We ran r2SCAN+rVV10 on the (010) surface of Hg8Cd3MoTe12 (P1) and found that its surface energy σ is 0.29 J/m^2.
When GaSiO3 (I41/a) is calculated with r2SCAN, of the electrons alone, at long wavelengths, the optical refractive index is 1.659 and the birefringence is 0.017.
When the neutral N vacancy (VN) in LiCaN (Pnma, orthorhombic) (under nitrogen-rich conditions) is calculated with r²SCAN, the defect formation energy is 3.50 eV.
When BiScO4 (P2/c) is calculated with HSE, the theoretical bandgap energy is 2.60 eV.
When CdAs2 (cadmium diarsenide) (P43212, tetragonal) is calculated with r²SCAN, the ρ is 5.29 g cm⁻³, the energy above the lowest-energy combination of other phases is 5 meV/atom and the E_coh per atom is 2.41 eV per atom. In the lab, CdAs2 (I4122) shows a density of 5.86 g/cm³ (293 K).
When RaSr11V24O72 (Pm, monoclinic) is calculated with HSE, the theoretical bandgap energy is 4.32 eV.
We ran r²SCAN on HfGe2 (Cmcm) and found that its ρ is 10.08 g cm⁻³, its energy above the lowest-energy combination of other phases is -22 meV/atom, its E_coh per atom is 5.21 eV per atom and its total density of states (TDOS) at EF is 0.26 per eV per atom.
When layered perovskite distrontium titanate is calculated with HSE, the theoretical direct band gap is 3.76 eV, the ρ is 5.05 g cm⁻³ and the energy above the lowest-energy combination of other phases is -11 meV/atom. Experiment gives Sr2TiO4 (I4/mmm) a density of 4.7 g/cm³.
We ran r²SCAN on InGa2AlO6 (Pna21, orthorhombic) and found that its E_form is -2.29 eV per atom.
When Ca2Au6Ge3 (P-62m, hexagonal) is calculated with r²SCAN, the shear modulus μ is 17 GPa and the elastic modulus is 48 GPa.
When LaPd2Pt3 (P6/mmm, hexagonal) is calculated with revTPSS, the net magnetic moment μ is 0.00 μ_B/atom.
We ran r²SCAN on Ba3Au2 (R-3) and found that its ρ is 7.02 g cm⁻³ and its E_coh per atom is 3.25 eV per atom.
We ran HSE on LiTeBr4 (P-1, triclinic) and found that its theoretical bandgap energy is 2.21 eV.
We ran r²SCAN on Ti2CN (R-3m) and found that its volume is 9.8 Å³ per atom.
When Zr2BTe (P63/mmc) is calculated with r²SCAN, the bulk modulus B0 is 122 GPa.
When NaSrHf7O16 (P1, triclinic) is calculated with PBE0, the volume is 12.5 Å³ per atom.